With RPBE//r2SCAN+rVV10, we obtain for the ligand transfer F* + NbCl5 → Cl* + NbFCl4, which hands Cl to a top Hf atom (originally bonded to 5 F and 3 O) on fluorinated m-HfO2(-111) with 18.3 F/nm² (1.31 nm^2 surface supercell) (remark: not checked against measurements; the starting site has a lower form; the surface is metastable, as it has a lower form) an initial-state adsorption energy E_ads (negative values indicate binding) of 0.97 eV, an energy change from the separated reactants to the products as adsorbed, desorption not included of 0.24 eV and an energy of reaction from isolated reactants to desorbed products, with the surface in its most stable structure found of 0.30 eV.

Calculations on the etch step COF2(g) → COF (on 1 O) + F (on 1 Ti) (COF2 breaking its C-F bond) on clean TiO2(110) (rutile) (1.15 nm^2 surface supercell) with ωB97M-V//r2SCAN+rVV10 (remark: not checked against measurements; sensitive to the slab's thickness) yield an initial-state adsorption energy E_ads (negative values indicate binding) of -0.74 eV and a reaction energy referenced to the separated reactants of -1.89 eV.

With ωB97M-V//r2SCAN+rVV10 with a CCSD(T) cluster correction, we obtain for the reaction O-AlMeCl* + NH3 → O-AlCl(NH2)* + CH4 (co-reactant's ligand exchange; following O-H* + AlMe2Cl → O-AlMeCl* + CH4; the grafted Al is bonded to one O and one OH of the surface) on alpha-cristobalite SiO2 (101) surface, single silanol coverage 4.9 /nm² (periodic surface cell, 1.63 nm²) (remark: not checked against measurements) a binding energy before reaction (negative if bound) of -1.20 eV, a reaction energy ΔE, separated reactants → separated products of -0.84 eV, an E_rxn with the gaseous product still adsorbed, relative to the separated reactants of -1.02 eV and an E_des of the gaseous product of 0.17 eV.

Calculations on the etch step PF3(g) → F (on 1 Si) + PF2 (on 1 N), with the surface's N-Si and N-Si parted (PF3 breaking its P-F bond) on bare β-Si3N4(10-10) (1.32 nm² cell) with r2SCAN+rVV10 (remark: not checked against measurements) yield a binding energy of the reactant to the surface (negative if bound) of -0.88 eV and a ΔE_rxn from isolated reactants to product of -4.26 eV.

With ωB97M-V//r2SCAN+rVV10, we obtain for the reaction MoO2Cl2 → MoO2Cl* + Cl* (dissociative adsorption) on bare bixbyite In2O3(111) (periodic surface cell, 1.78 nm²) (remark: not checked against measurements) a binding energy before reaction (negative if bound) of -1.90 eV, an energy of reaction, from isolated reactants to product of -2.84 eV and a reaction energy at the most stable site found, from separated reactants to product of -3.22 eV.

Calculations on the etch step (*Ge)(*Si)SiF2 + HF(g) → (*Ge)SiF3 + *SiH (HF breaking the Si-Si back bond; once the site has reacted with 1 F2) on Si0.5Ge0.5(100)-(2×1):F (one F per dimer atom) (at the Si that starts bonded to F at 1.59, F at 1.59, Si at 2.34 and Ge at 2.38 Å, whose 2.34 Å bond breaks, 1.22 nm² cell) with HSE06-D3(BJ)//r2SCAN+rVV10 (remark: not checked against measurements; one random arrangement of the alloy) yield a binding energy of the reactant to the surface (negative if bound) of -0.39 eV and a ΔE_rxn from isolated reactants to product of -1.06 eV.

With r2SCAN+rVV10, we obtain for the reaction SiHCl3(g) → SiCl3* + H* (dissociative adsorption; SiCl3 goes to the C atom and H to the Si atom) at an atom of a step's edge and the lower terrace's nearest (bare C and bare Si) on otherwise hydrogen-terminated 4H-SiC(0001) surface with steps one bilayer high (periodic surface cell, 2.62 nm²) (remark: not checked against measurements) a binding energy before reaction (negative if bound) of -0.38 eV and an energy of reaction, from isolated reactants to product of -2.55 eV.

With HSE06-D3(BJ)//r2SCAN+rVV10, we obtain for the reaction Hf(NEtMe)4 → Hf(NEtMe)3* + NEtMe* (dissociative adsorption) on bare Si(100), with buckled dimers (p(2×2)) (1.18 nm² cell) (remark: not checked against measurements) a binding energy before reaction (negative if bound) of -4.40 eV and a reaction energy at the most stable site found, from separated reactants to product of -4.44 eV.

With r2SCAN+rVV10, we obtain for the etch step CCl4(g) → CCl3 (on 3 Cu) + Cl (on 3 Cu), where the CCl3 is held only through its Cl, with no bond from its C to the surface (CCl4 breaking its C-Cl bond) on Cu (111) surface, no adsorbates (0.88 nm^2 surface supercell) (remark: not checked against measurements) an initial-state adsorption energy E_ads (negative values indicate binding) of -0.56 eV.

Calculations on the ligand transfer O* + MoF6 → O-MoF5* + F*, which hands F to a top Ga atom (originally bonded to 3 O) on clean β-Ga2O3(010) surface (1.37 nm^2 surface supercell) with HSE06-D3(BJ)//r2SCAN+rVV10 (remark: not checked against measurements; a surface atom is also pulled from its site; the surface is metastable, as it has a lower form) yield an initial-state adsorption energy E_ads (negative values indicate binding) of -2.97 eV.

With HSE06-D3(BJ)//r2SCAN+rVV10, we obtain for the reaction H2(g) + Cl* → H* + HCl(g) (exchange with a surface group; the two bonds swap partners) at a surface Ge atom on Cl-passivated Ge(111) (periodic surface cell, 1.25 nm²) (remark: not checked against measurements) a binding energy before reaction (negative if bound) of -0.04 eV, a reaction energy ΔE, separated reactants → separated products of 0.50 eV, an E_rxn with the gaseous product still adsorbed, relative to the separated reactants of 0.28 eV and an E_des of the gaseous product of 0.22 eV.

With r2SCAN+rVV10, we obtain for the reaction O-H* + Hf(NEtMe)4 → O-Hf(NEtMe)3* + HNEtMe (first ligand exchange) on hydroxylated hexagonal La2O3(0001) at a coverage of 10.0 OH per nm² (periodic surface cell, 1.20 nm²) (remark: not checked against measurements) a binding energy before reaction (negative if bound) of -1.97 eV, a reaction energy ΔE, separated reactants → separated products of -2.36 eV, a reaction energy at the most stable site found, from separated reactants to separated products of -2.53 eV, an E_rxn with the gaseous product still adsorbed, relative to the separated reactants of -2.80 eV and an E_des of the gaseous product of 0.43 eV.

Calculations on the reaction SiMe3(NMe2) → SiMe3* + NMe2* (dissociative adsorption) on clean w-ZnO(10-10) (periodic surface cell, 1.34 nm²) with rev-vdW-DF2//r2SCAN+rVV10 (remark: not checked against measurements) yield a binding energy before reaction (negative if bound) of -1.44 eV and a reaction energy at the most stable site found, from separated reactants to product of -1.41 eV.

With rev-vdW-DF2//r2SCAN+rVV10, we obtain for the reaction O-AlEt2* + H2O → O-AlEt(OH)* + C2H6 (co-reactant's ligand exchange; following O-H* + AlEt3 → O-AlEt2* + C2H6; the grafted Al is bonded to one O and one OH of the surface) on hydroxylated α-Al2O3 substrate, (0001) face, bridging OH site density 15.3 nm⁻² (periodic surface cell, 1.37 nm²) (remark: not checked against measurements) a binding energy before reaction (negative if bound) of -0.66 eV, a reaction energy ΔE, separated reactants → separated products of -1.73 eV, an E_rxn with the gaseous product still adsorbed, relative to the separated reactants of -1.98 eV and an E_des of the gaseous product of 0.25 eV.

Calculations on the etch step CH2F2(g) → CH2F (on 1 O and 1 Sr) + F (on 2 Sr) (CH2F2 breaking its C-F bond) on adsorbate-free, SrO-terminated (001) slab of tetragonal SrTiO3 (1.21 nm^2 surface supercell) with rev-vdW-DF2//r2SCAN+rVV10 (remark: not checked against measurements) yield an initial-state adsorption energy E_ads (negative values indicate binding) of -0.47 eV and a reaction energy referenced to the separated reactants of -2.27 eV.

With RPBE//r2SCAN+rVV10, we obtain for the reaction PH3(g) → PH2* + H* (dissociative adsorption; PH2 goes to the Ga atom and H to the As atom) at two bonded surface atoms (bare Ga and bare As) on bare GaAs(110) (periodic surface cell, 1.35 nm²) (remark: not checked against measurements) a binding energy before reaction (negative if bound) of -0.18 eV and an energy of reaction, from isolated reactants to product of 0.05 eV.

With r2SCAN+rVV10, we obtain for the ligand transfer F* + SiHCl(CH3)2 → H* + SiFCl(CH3)2, which hands H to the added Al atom (originally bonded to 5 F) on alpha-AlF3 (01-12) slab with one surplus AlF3 formula unit on the surface (1.92 nm^2 surface supercell) (remark: not checked against measurements) an initial-state adsorption energy E_ads (negative values indicate binding) of -1.08 eV, an overall reaction energy, separated reactants to separated products of 0.28 eV, an energy change from the separated reactants to the products as adsorbed, desorption not included of -1.07 eV and a desorption energy (E_des) of the gas-phase product of 1.35 eV.